DFT results

Calculations on Mg_S in free-standing monolayer 2H-WS2 with hybrid DFT (HSE06) yield a most stable charge with Fermi level in mid gap of 0.00 e, a highest stable charge of 1 e and a lowest stable charge of -1 e.
With r²SCAN+rVV10, we obtain for an adatom of Au on free-standing monolayer WSe2 (2H) under 2% biaxial tension a most stable charge with Fermi level in mid gap of 0.00 e.